DFT (PBEsol) gives a (001)-oriented rock-salt lanthanum arsenide surface (6.1 Å film) a surface energy of 0.64 J/m2.

DFT (LDA) gives a (110)-oriented zinc-blende ZnS surface in F4̄3m (13.3 Å film) (remark: doubtful: it includes the strain energy of another functional's geometry) a surface energy of 0.66 J/m2.

DFT (PBE) gives the (10-10) surface of Pb3SeTe2 in P-3m1 (15.8 Å film) a surface energy of 0.30 J/m2.

PET-OMat-S (machine-learned potential) gives a (001)-oriented Co₂MoB₄ surface in Immm (18.5 Å film) a surface energy of 2.28 J/m2.